Computed values

| Formula | Symmetry | Case | Method | Remark | Result |
|---|---|---|---|---|---|
| CaCrF6 | R-3 | - | LC-ωPBE | - | calculated electronic gap between occupied and empty levels 9.124 eV; maximum atom-resolved spin moment 1.718 μB |
| Au6Ag5Cu | Immm | (001) surface, 12.1 Å film | HSE06 | doubtful | near-Fermi-level density of states (DOS, window half-width ≈ 0.2 eV) 0.263 states/eV per atom |
| Ta2WMo | F-43m | neutral W vacancy, cell size N_atoms = 32 | r²SCAN | - | near-Fermi-level density of states (DOS, window half-width ≈ 0.4 eV) 0.788 states/eV per atom |
| La4SSe5(100) surface | Immm | t_film = 8.6 Å | PBEsol | - | E_vac − E_VBM 5.2 eV |
| Nb7Ru6B8 | P6/m | P on the B site (6-fold site), 1 out of 16 | r²SCAN | - | substitution energy -0.1 eV |
| cuprite Cu2O | - | Sb on the Cu site, 1 out of 16 | SevenNet-l3i5 (machine-learned potential) | - | substitution energy -0.3 eV |
| HgGa4As4S | R3m | - | r²SCAN | - | CBM effective mass 0.05 m₀ |
| HfZrCu6 | Pmm2 | Fe on the Cu site (site 3 of 4), 1 out of 24 | PBEsol | - | near-Fermi-level density of states (DOS, window half-width ≈ 0.4 eV) 0.527 states/eV per atom |
| BiInSe3(100) surface | Pnma | t_film = 9.8 Å | HISS | doubtful: it includes the strain energy of another functional's geometry | E_surf 0.3 J m-2 |
| Mg4Sc5Au | P4/mmm | neutral Sc vacancy (site 1 of 3), cell size N_atoms = 40 | r²SCAN | - | avg. 1NN radial relaxation around the defect (+ outward, − inward) -0.168 Å; maximum host-atom displacement 0.171 Å |
| Nb2RuPd5 | Pbam | neutral Pd-on-Ru antisite, cell size N_atoms = 32 | HSE06 | - | near-Fermi-level density of states (DOS, window half-width ≈ 0.4 eV) 0.638 states/eV per atom |
| Hf5S7Se3 | - | As on the S site (site 6 of 7) in a sheet, 1 out of 14 | HSE06 | doubtful | total spin moment per cell 0.000 μB; maximum atom-resolved spin moment 0.000 μB |
| C11b Ti2Pd | - | Ge on the Pd site, 1 out of 9 | r²SCAN | - | near-Fermi-level density of states (DOS, window half-width ≈ 0.4 eV) 0.739 states/eV per atom |
| W2SeTe3 | Cm | P on the Se site (site 2 of 2), 1 out of 4 | r2SCAN+rVV10 | - | a 28.35 Å; b-axis length 3.485 Å; unit-cell parameter c 6.028 Å; doped-site bond distance d_avg, averaged over the 3 nearest neighbours 2.395 Å; ΔV_atom/V_atom -0.916 % |
| WTi2SnS8 | C2/m | - | r²SCAN | - | near-Fermi-level density of states (DOS, window half-width ≈ 0.4 eV) 0.348 states/eV per atom |
| NiRh2S4 | I41/amd | P substituting for S, 1 in 16 | PBEsol | - | substitution energy 0.2 eV |
| Cd2Hg4S3Se3 | Cm | - | HSE06 | - | median optical transition energy E_med 4.522 eV |
| TlCdBr3 | Pnma | (001) surface, 22.8 Å film | HISS | doubtful: it includes the strain energy of another functional's geometry | E_surf 0.1 J m-2 |
| Mg3RhCu2In3 | P-62m | - | SOGGA | doubtful: it includes the strain energy of another functional's geometry | formation energy per atom -0.1 eV per atom |
| Sr8Ca(101) surface | I4/mmm | t_film = 10.6 Å | HSE06 | - | work function 2.5 eV |
| MgAl2O4 | Cmcm | As on the Al site, 1 out of 20 | r2SCAN+rVV10 | - | substitution energy 7.5 eV |
| Y3TiGa12 | P4/mmm | neutral N interstitial, 32-atom cell | r²SCAN | - | near-Fermi-level density of states (DOS, window half-width ≈ 0.4 eV) 0.385 states/eV per atom |
| Co2NiCu3 | P3m1 | - | PBEsol | - | near-Fermi-level density of states (DOS, window half-width ≈ 0.2 eV) 0.919 states/eV per atom; near-EF spin polarization -62.31 %; GH 76.13 GPa; E_VRH 202.3 GPa; single-crystal elastic constant C11 322.8 GPa; single-crystal elastic constant C12 168.3 GPa |
| InGaSeTe | P6_3mc | sheet, N = 2 layers | HSE06+D3 | doubtful | electron affinity (EA) 4.3 eV |